Calculated properties

Q: What does HSE06-D3(BJ)//r2SCAN+rVV10 give for trimethylaluminium adsorbed on a full inhibitor layer of bis(dimethylamino)dimethylsilane (bound by SiMe2(NMe2)2 + H* → SiC4H12N* + C2H7N; 2.1 per nm²), less one molecule per cell, on amorphous SiO2 with 4.1 OH per nm² (1.45 nm² cell) (remark: not checked against measurements; one patch of a glass that a learned potential made; the reference layer relaxed to a lower form; the slab has a lower form)?
A: The E_ads of the molecule (negative = bound) is -1.16 eV.